Q: What does SCAN give for cubic FeGaMnNi (F-43m)?
A: The average volume per atom is 12 Å³/atom.

Q: What does r²SCAN+SOC give for monoclinic Al2As4In4NSb (Pm) (uniaxial strain ε = +1% along [100])?
A: The average volume per atom is 25 Å³/atom.

Task: estimate the MACE-MPA-0 (machine-learned potential) result for cubic CoGe2 (Fm-3m).
Answer: average volume per atom 15 Å³/atom

Q: What does r2SCAN meta-GGA give for Y2Co2Te (P-6m2) (remark: doubtful)?
A: The average volume per atom is 22 Å³/atom.

Task: estimate the MACE-MPA-0 (machine-learned potential) result for orthorhombic AlIrMo (Imma).
Answer: average volume per atom 15 Å³/atom

Q: What does r²SCAN+SOC give for tetragonal AgAuSc (I4mm) (uniaxial strain ε = +2% along [110])?
A: The average volume per atom is 19 Å³/atom.

Q: What does MACE-MPA-0 (machine-learned potential) give for Li2LaAlO4 (I-42m) (+1.6% biaxial strain in the (110) plane)?
A: The average volume per atom is 12 Å³/atom.

Q: What does GFN1-xTB (tight binding) give for BeSe (P-3m1)?
A: The average volume per atom is 19 Å³/atom.